IrSn4 (Ccce) by HISS (remark: doubtful) → D(E) averaged from about 0.2 eV below to about 0.2 eV above E_F 0.302 states/eV per atom
A15 trimolybdenum silicide, substitutional Co on the Mo site (Co_Mo), 1 in 24 by r²SCAN → D(E) averaged from about 0.4 eV below to about 0.4 eV above E_F 0.496 states/eV per atom, spin polarisation near the Fermi level -0.94 %, cell spin magnetic moment 1.99 Bohr magnetons, maximum atom-resolved spin moment 1.657 Bohr magnetons
Lu3NiGa2Ge3 (P-62m) by r²SCAN → formation enthalpy -0.59 eV per atom
AlVO4 (aluminum orthovanadate) (Pnc2), substitutional Br on the O site (Br_O) (next to 2 Al and 1 V), 1 in 16 by GGA-PBEsol → substitution energy E_sub 4.34 eV
RhPt8Al2 (C2/m), (100) surface, 13.3 Å film by HSE12s → calculated electronic band gap 0.00 eV
Co8Pt3 (C2/m) by HSE (remark: doubtful: it includes the strain energy of another functional's geometry) → formation enthalpy -0.29 eV per atom
GeP2 (germanium diphosphide) (Pa-3) by r²SCAN → density 4.217 g cm⁻³, mean nearest-neighbour (NN) spacing 2.252 Å, lattice parameter a 5.963 Å, mean shortest distance from P to any other atom 2.116 Å
Au2Cu (001) (I4/mmm), 22.9 Å film by HSEsol+SOC (remark: doubtful) → D(E) averaged from about 0.2 eV below to about 0.2 eV above E_F 0.245 states/eV per atom
In7P5As2 (I-4m2), substitutional Mg on the In site (Mg_In) (site 2 of 4), 1 in 14 by r²SCAN (remark: doubtful) → substitution energy E_sub 0.25 eV
Ga2SbS4 (I4/m) by GGA-PBEsol (remark: without LO-TO splitting) → top zone-centre optical mode 395 cm-1
NbSiSb (100) (P4/nmm), 5.4 Å film by GGA-PBEsol → D(E) averaged from about 0.2 eV below to about 0.2 eV above E_F 0.857 states/eV per atom
YCu3Al2 (P6/mmm), neutral antisite Y on the Al sublattice (Y_Al), 54-atom cell by mBEEF → D(E) averaged from about 0.4 eV below to about 0.4 eV above E_F 0.411 states/eV per atom
BaNi4Au8 (I4/mmm), neutral antisite Ni on the Au sublattice (Ni_Au) (14-fold site), 26-atom cell by r²SCAN → average nearest-neighbor outward relaxation at the defect site -0.045 Å, largest displacement of a host atom 0.109 Å
Cr2Hf2C3 (P-1), substitutional Co on the Cr site (Co_Cr), 1 in 10 by BEEF-vdW → D(E) averaged from about 0.4 eV below to about 0.4 eV above E_F 0.569 states/eV per atom
AgIn3P2Se2 (P-4m2), substitutional Tl on the In site (Tl_In) (next to 4 P), 1 in 12 by HSE → substitution energy E_sub 0.99 eV
HfTaNb (100) (I4mm), 5.0 Å film by HISS → work function 3.48 eV